Simulation summary

1. Ti₂NbAl (space group I4/mmm): DFT (r2SCAN) density 5.34 g/cm³, energy above competing phases 63 meV/atom, cohesive energy 5.09 eV/atom, states at Fermi level 1.08 per eV per atom
2. MgAg₃PS (space group F4̄3m): r2SCAN+rVV10 density 6.36 g/cm³, energy above competing phases 314 meV/atom, cohesive energy 3.25 eV/atom
3. ZnCoSe2 (space group P-4m2): DFT (r2SCAN) density 5.33 g/cm³, energy above competing phases 3 meV/atom, cohesive energy 3.38 eV/atom
4. BaRuOsO₆ (space group P2/m): DFT (r2SCAN) density 6.42 g/cm³, energy above competing phases 7 meV/atom, cohesive energy 5.40 eV/atom
5. YbAuSb (space group P6₃mc): DFT (r2SCAN) density 11.30 g/cm³, cohesive energy 3.57 eV/atom, states at Fermi level 0.15 per eV per atom
6. Tl₂SiTe₃ (space group P1̄): DFT (r2SCAN) density 6.46 g/cm³, energy above competing phases 7 meV/atom, cohesive energy 2.88 eV/atom
7. Li3ScCl6 (space group C2/m): DFT (r2SCAN) density 2.23 g/cm³, energy above competing phases 3 meV/atom, cohesive energy 3.87 eV/atom
8. HoPd2Cu2In (space group P-4m2): DFT (r2SCAN) density 10.33 g/cm³, energy above competing phases 71 meV/atom, states at Fermi level 0.32 per eV per atom
9. W₂IrB₆ (space group Cmcm): DFT (r2SCAN) density 12.32 g/cm³, energy above competing phases -13 meV/atom, cohesive energy 7.03 eV/atom, states at Fermi level 0.17 per eV per atom
10. LiAg₂VO₄ (space group C2/c): r2SCAN+rVV10 density 5.27 g/cm³, energy above competing phases 77 meV/atom, cohesive energy 4.67 eV/atom
11. CrF₂ (space group I4/mcm): r2SCAN+U density 3.48 g/cm³, energy above competing phases 105 meV/atom; vs observed: CrF2 (P21/c): density = 3.79 g/cm³ (298 K)
12. MgGeO2(OH)2 (space group P21/c): r2SCAN+rVV10 density 4.41 g/cm³, energy above competing phases 13 meV/atom, cohesive energy 4.64 eV/atom